First-principles data

According to r²SCAN, Ag substituting for Si in β-yttrium pyrosilicate (space group C2/m, monoclinic) (1/6 substitution) has a cell length a of 7.001 Å, a unit-cell parameter b of 9.104 Å, a unit cell dimension c of 4.744 Å, a mean distance between the dopant and its 4 nearest neighbours of 1.984 Å and a change in cell volume per atom of 2.627 %.
According to r²SCAN, L21 ScNi$_2$Al has a cell length a of 6.007 Å. When it is measured, a = 5.99 Å (MnCu2Al type).
According to GGA-PBEsol, InGa$_6$Sb$_7$ (space group P1, triclinic) has a cell length a of 6.170 Å, a unit-cell parameter b of 7.559 Å and a unit cell dimension c of 9.755 Å.
At the r²SCAN level, Sr substituting for Ca in CaCoF$_5$ (space group C2/c, monoclinic) (1/4 substitution) (remark: not the ground state) shows a cell length a of 9.048 Å, a unit-cell parameter b of 6.525 Å, a unit cell dimension c of 7.638 Å, a mean distance between the dopant and its 7 nearest neighbours of 2.439 Å and a change in cell volume per atom of 2.659 %.
According to r²SCAN, spinel manganese ferrite has a cell length a of 8.572 Å. Experiment gives it a = 8.474 Å (spinel, synthetic).
At the GGA-PBEsol level, La substituting for Pu in PuFe3B2 (space group P6/mmm) (16.7% La) (remark: doubtful) shows a cell length a of 5.112 Å, a unit cell dimension c of 2.801 Å, a mean distance between the dopant and its 20 nearest neighbours of 2.954 Å and a change in cell volume per atom of 1.153 %.
According to r²SCAN, Ba substituting for Ca in SrCaN4 (space group C2) (11.1% Ba) has a cell length a of 6.514 Å, a unit-cell parameter b of 4.067 Å, a unit cell dimension c of 6.707 Å, a mean distance between the dopant and its 10 nearest neighbours of 2.778 Å and a change in cell volume per atom of 2.310 %.
At the r²SCAN level, Ba(K) in K2HfNbO6 (space group Fm-3m) (1 in 8) shows a cell length a of 8.157 Å, a mean distance between the dopant and its 12 nearest neighbours of 2.853 Å and a change in cell volume per atom of 0.458 %.
According to r²SCAN, N substituting for O (site 3 of 8) in Y2TaNbO8 (space group P1) (1 in 24) has a cell length a of 3.969 Å, a unit-cell parameter b of 7.076 Å, a unit cell dimension c of 7.122 Å, a mean nearest-neighbor distance d$_{NN}$ of the dopant site of 1.990 Å and a change in cell volume per atom of 0.625 %.
At the r²SCAN level, ZrPdNiSn (space group F$\bar{4}$3m, cubic) shows a cell length a of 6.446 Å, a calculated density of 9.303 g cm⁻³, a mean nearest-neighbour (NN) spacing of 2.791 Å and a min. internuclear distance of 2.791 Å.
At the r²SCAN level, Sc3Ir2CoSn3 (space group P-62m) shows a cell length a of 7.561 Å and a unit cell dimension c of 3.279 Å.
According to r²SCAN, Al substituting for Co in FeCo$_2$InN (space group P2/m, monoclinic) (1/12 substitution) has a cell length a of 3.862 Å, a unit-cell parameter b of 3.849 Å, a unit cell dimension c of 3.882 Å, a mean distance between the dopant and its 2 nearest neighbours of 1.942 Å and a change in cell volume per atom of 1.065 %.
According to HSE, KNbP$_2$O$_8$ (space group C2/c, monoclinic) has a cell length a of 8.900 Å, a unit-cell parameter b of 9.188 Å and a unit cell dimension c of 9.088 Å.
At the GGA-PBEsol level, Cu substituting for Co in ErCoIn$_5$ (space group P4/mmm, tetragonal) (1/4 substitution) (remark: doubtful) shows a cell length a of 4.531 Å, a unit cell dimension c of 7.376 Å, a mean distance between the dopant and its 8 nearest neighbours of 2.735 Å and a change in cell volume per atom of 1.177 %.
According to r²SCAN, NbAgGe$_2$ (space group P4/nmm, tetragonal) has a cell length a of 3.753 Å, a unit cell dimension c of 9.532 Å, a calculated density of 8.558 g cm⁻³, a mean nearest-neighbour (NN) spacing of 2.702 Å and an average bond length from Nb to its 12 closest atoms of 2.946 Å.
According to GGA-PBEsol, NpAsS (space group P4/nmm, tetragonal) has a cell length a of 3.803 Å and a unit cell dimension c of 7.930 Å. In experiments on NpAsS (P4/nmm), a = 3.883, c = 8.344 Å (ZrSiS type).
According to r2SCAN+D3(BJ), Nb substituting for Pt (site 4 of 5) in Pt$_5$S$_4$Se$_6$ (space group P3m1, trigonal) (dopant: Nb, 20%) has a cell length a of 3.613 Å, a unit cell dimension c of 27.31 Å, a mean distance between the dopant and its 6 nearest neighbours of 2.574 Å and a change in cell volume per atom of 3.054 %.
At the r²SCAN level, Ca substituting for Na in NaLaOsH$_6$ (space group F$\bar{4}$3m, cubic) (1/8 substitution) shows a cell length a of 7.343 Å, a mean distance between the dopant and its 12 nearest neighbours of 2.556 Å and a change in cell volume per atom of 0.629 %.
At the r²SCAN level, Sr substituting for Hf in Co$_2$HfSi$_2$ (space group I4/mmm, tetragonal) (1/5 substitution) shows a cell length a of 3.756 Å, a unit cell dimension c of 9.579 Å, a mean distance between the dopant and its 16 nearest neighbours of 3.001 Å and a change in cell volume per atom of 3.411 %.
According to HSE, In substituting for Ca in LiCaAlN$_2$ (space group P2$_1$/c, monoclinic) (1/8 substitution) has a cell length a of 5.776 Å, a unit-cell parameter b of 6.832 Å, a unit cell dimension c of 5.792 Å, a mean distance between the dopant and its 12 nearest neighbours of 2.773 Å and a change in cell volume per atom of 0.781 %.
At the GGA-PBEsol level, a slab cut parallel to the (110) plane of Nb$_8$Pt (≈14-Å-thick layer) shows a cell length a of 3.324 Å, a unit-cell parameter b of 13.65 Å, a mean nearest-neighbour (NN) spacing of 2.766 Å and a separation of the outermost nuclei along the surface normal of 11.27 Å.
According to r²SCAN, PdPtGe (space group P4/nmm, tetragonal) has a cell length a of 3.860 Å and a unit cell dimension c of 6.396 Å.
According to r²SCAN, Sn substituting for W in BaW$_4$O$_{12}$ (space group Im$\bar{3}$m, cubic) (1/8 substitution) has a cell length a of 7.760 Å, a mean distance between the dopant and its 6 nearest neighbours of 2.030 Å and a change in cell volume per atom of 1.451 %.
At the r²SCAN level, Mg$_4$Pd$_2$Ag$_3$ (space group P$\bar{3}$m1, trigonal) shows a cell length a of 4.545 Å, a unit cell dimension c of 8.518 Å, a calculated density of 6.905 g cm⁻³, a mean nearest-neighbour (NN) spacing of 2.771 Å and a min. internuclear distance of 2.750 Å.
At the r²SCAN level, Au$_3$Ag (space group P$\bar{6}$m2, hexagonal) shows a cell length a of 2.889 Å, a unit cell dimension c of 9.715 Å, a calculated density of 16.53 g cm⁻³, a mean nearest-neighbour (NN) spacing of 2.889 Å and a min. internuclear distance of 2.889 Å.
At the r²SCAN level, As substituting for Ge in calcium metagermanate perovskite (space group Pnma, orthorhombic) (1/8 substitution) shows a cell length a of 5.316 Å, a unit-cell parameter b of 7.483 Å, a unit cell dimension c of 5.284 Å, a mean distance between the dopant and its 6 nearest neighbours of 1.908 Å and a change in cell volume per atom of 1.501 %.
At the r²SCAN level, Sc$_8$As$_3$Se$_4$ (space group C2/m, monoclinic) shows a cell length a of 10.82 Å, a unit-cell parameter b of 10.83 Å and a unit cell dimension c of 7.646 Å.
According to GGA-PBEsol, Au substituting for Fe (site 1 of 2) in TaFe$_2$Pt (space group I$\bar{4}$m2, tetragonal) (1/18 substitution) has a cell length a of 3.740 Å, a unit cell dimension c of 7.808 Å, a mean distance between the dopant and its 12 nearest neighbours of 2.739 Å and a change in cell volume per atom of 1.255 %.
According to r²SCAN, Sc substituting for Ti (site 2 of 2) in Zr$_2$Ti$_3$C$_5$ (space group Immm, orthorhombic) (1/15 substitution) has a cell length a of 3.182 Å, a unit-cell parameter b of 4.525 Å, a unit cell dimension c of 15.91 Å, a mean distance between the dopant and its 6 nearest neighbours of 2.270 Å and a change in cell volume per atom of 0.813 %.
According to r²SCAN, Pb substituting for Sb (4-fold site) in BaPd$_2$Sb$_2$ (space group P4/nmm, tetragonal) (1/12 substitution) has a cell length a of 4.775 Å, a unit cell dimension c of 10.82 Å, a mean distance between the dopant and its 4 nearest neighbours of 2.829 Å and a change in cell volume per atom of 0.498 %.
At the r²SCAN level, Ge substituting for C (site 1 of 3) in B$_4$C (boron carbide) (space group Cm, monoclinic) (1/12 substitution) shows a cell length a of 8.790 Å, a unit-cell parameter b of 5.633 Å, a unit cell dimension c of 5.189 Å, a mean distance between the dopant and its 6 nearest neighbours of 2.011 Å and a change in cell volume per atom of 3.243 %.
At the r²SCAN level, Sc4GaAlN2 (space group P-6m2) shows a cell length a of 3.214 Å, a unit cell dimension c of 14.25 Å, a calculated density of 3.968 g cm⁻³, a mean nearest-neighbour (NN) spacing of 2.414 Å and a min. internuclear distance of 2.224 Å.